First-principles data

When the band of the symmetric N-H stretch of weakly hydrogen-bonded NH2 bonded to N (mixed with the N-H stretch of NH bonded to Mo and N; one mode per cell) at the reacting site after the step O-MoCl4* + N2H4 → O-MoCl3(NHNH2)* + HCl (earlier: MoCl5 binds at O-H and loses Cl as HCl) on α-cristobalite SiO2(101) with 4.9 single silanols per nm² (1.6 nm² cell) is calculated with PBEsol (remark: the product may have lower forms), the mean length of the stretching bonds is 1.029 Å.